Computed values

r²SCAN+U predicts that MnPdPt$_2$O$_6$ (Cmmm, #65) (temperature: 300, grain: 100) (remark: without scattering by spins) has a largest principal value of the r2SCAN+U BTE lattice thermal conductivity tensor at 300 K of 38.68 W m-1 K-1, a directionally averaged isotopically pure lattice thermal conductivity κ$_{lat}$ at 300 K from the Boltzmann transport equation with r²SCAN+U of 28.83 W m-1 K-1, a BTE-calculated LTC along the a axis at 300 K using r2SCAN+U of 26.67 W m-1 K-1, a r2SCAN+U phonon thermal conductivity in the b direction at 300 K from the Boltzmann transport equation of 19.52 W m-1 K-1 and a r²SCAN+U Boltzmann transport lattice thermal conductivity κ$_{lat}$ along [001] at 300 K of 38.68 W m-1 K-1.
r²SCAN+U gives KV$_3$Si$_2$O$_9$ (P6$_3$/mmc, #194) (temperature: 300) (remark: without scattering by spins) a largest principal value of the r2SCAN+U BTE lattice thermal conductivity tensor at 300 K of 9.65 W m-1 K-1, a directionally averaged isotopically pure lattice thermal conductivity κ$_{lat}$ at 300 K from the Boltzmann transport equation with r²SCAN+U of 9.10 W m-1 K-1, a BTE-calculated LTC along the a axis at 300 K using r2SCAN+U of 9.65 W m-1 K-1, a r2SCAN+U phonon thermal conductivity in the b direction at 300 K from the Boltzmann transport equation of 9.65 W m-1 K-1 and a r²SCAN+U Boltzmann transport lattice thermal conductivity κ$_{lat}$ along [001] at 300 K of 7.55 W m-1 K-1.